Simulation summary

* GaN(0001) at θ(Cl) = 0.75 ML with respect to top-layer Ga, etch step *GaCl2 + HCl(g) → *GaCl2-Cl + H (on 1 N), where Cl is shared with Ga and Ga (HCl splitting its H-Cl bond), cell area 1.05 nm²: r2SCAN+rVV10 (remark: the polar slab has an unscreened field; the saddle covers only a later part of the step) Bader charge of the reacting N atom at the transition state -1.59 e, Bader charge of the reacting Ga atom at the transition state 1.70 e, Bader charge of the reacting Cl atom at the transition state -0.49 e, Bader charge of the reacting H atom at the transition state 0.38 e